Computed values

Formula & Case & Theory & Remark & Result \\
\hline
interstitial H near the interface of Al2O3 on GaN(0001) & 5.1 Å into the amorphous Al2O3 from interface 1, the Ga face, (0001), of GaN against Al2O3, bonded to 1 O at charge +1, bonded to 1 Al at charge -1 & HISS & one site in one model; includes a wider rearrangement of the stack; the same calculation in HSE06 missed its lab check & thermodynamic charge-state transition energy (+1/-1) from the valence band top of GaN 3.57 eV \\
missing N atom near the interface of a SiO2 film on GaN(1-100) & depth 4.4 Å in GaN from interface 2, 4 Ga nearest neighbours & HSE06 & one site in one model; this method missed its lab check & thermodynamic charge-state transition energy (+3/+1) from the valence band top of GaN 0.35 eV; CTL (+3/+1) depth below the GaN CBM 2.86 eV; thermodynamic transition level ε(+3/+1) relative to the valence band maximum of amorphous SiO2 1.62 eV; separation between the amorphous SiO2 conduction-band edge and the +3/+1 trap level, EC − Et 5.85 eV; thermodynamic charge-state transition energy (+1/0) from the valence band top of GaN 2.97 eV; CTL (+1/0) depth below the GaN CBM 0.24 eV \\
N vacancy near the Si3N4/GaN interface, polar faces of GaN & amorphous Si3N4 on GaN(000-1) (N face), interface no. 2, 1.4 Å from the interface into the Si3N4, site with 3 Si nearest neighbours & r2SCAN & one site in one model; a metastable level in HSE06; not converged with the cell's size; the same calculation in HSE06 missed its lab check & thermodynamic charge-state transition energy (0/-1) from the valence band top of GaN 1.63 eV \\